Calculated properties

Crystal; Space group; Theory; Remark; ΘD (elastic) [K]
L12 PdAu3; Pm-3m; PET-MAD-S 1.6 (machine-learned potential); -; 170.4
ordered PbSe0.125S0.375Te0.5; R-3m; MACE-MPA-0 (machine-learned potential); -; 175.7
CaMgGe4O10; P1; rigid-ion Morse (force field); -; 580.1
Ag3Pt; Pm-3m; PET-OMAD-S (machine-learned potential); -; 238.3
InAlO3; Cm; SevenNet-0 (machine-learned potential); -; 379.4
ordered Sn0.5Si0.5; F-43m; LDA; -; 329.4
CaAl2SnO6; R-3; PBEsol; -; 580.0
Ba4Cl3F5; Pm; PBEsol; -; 160.6
In3PAsSb; Imm2; PET-MAD-S 1.6 (machine-learned potential); -; 233.3
ordered Mg0.25Cd0.5Zn0.25O; Amm2; PBE; -; 296.9
Cu2GaBSe4; I-4; PBEsol; -; 321.2
ordered In0.75Ga0.25N; Pm; PBE; doubtful; 408.9
BaSrCuWO6; I-4; SevenNet-0 (machine-learned potential); -; 344.1
InScAlN3; Cm; PET-OMat-S+D3(BJ) (machine-learned potential); -; 513.0
ordered In0.8Ga0.2Sb; Imm2; PBEsol; -; 205.1
ScTaMnCo; P4mm; PBEsol; -; 381.2